Mo(CO)6 adsorbed on α-cristobalite SiO<sub>2</sub>(101) slab terminated with chlorine at 4.9 atoms/nm² (lateral cell area 1.63 nm², under 10 Pa of gas) was studied in transition-state theory on ωB97M-V//r2SCAN+rVV10 (remark: not checked against measurements), where its lg θ<sub>eq</sub> for molecular adsorption at 250 °C, with no reactions considered equals -8.8.